[r²SCAN+rVV10] p(2×2)-O on Ru(0001) at a quarter monolayer in hcp hollows, band of the antisymmetric deformation of CH3 bonded to In (mixed with the antisymmetric deformation of CH3 bonded to Ru; 4 modes per cell) at the reacting site after the step InMe3 → InMe2* + Me*, simulation cell of 1.0 nm² (remark: such values missed their lab check in r2SCAN+rVV10; the product may have lower forms): lower end of the band's harmonic frequency range = 1426 cm⁻¹, highest harmonic normal-mode frequency within the band = 1435 cm⁻¹
[r²SCAN+rVV10] hydroxylated α-Al2O3(0001), with 15.3 bridging OH per nm², band of the bend of CH bonded to two C and Ru (mixed with the C-C stretch of CH bonded to two C and Ru; the 3rd highest in wavenumber of 5 such; 3 modes per cell) at the reacting site after the step O-H* + Ru(EtCp)2 → O-Ru(EtCp)* + EtCpH, 1.4 nm² cell (remark: such values missed their lab check in r2SCAN+rVV10; the product may have lower forms): lower end of the band's harmonic frequency range = 1019 cm⁻¹, highest harmonic normal-mode frequency within the band = 1055 cm⁻¹, harmonic wavenumber ν̃ probed by a surface-normal electric field = 1042 cm⁻¹, harmonic vibrational frequency (E ∥ surface) = 1028 cm⁻¹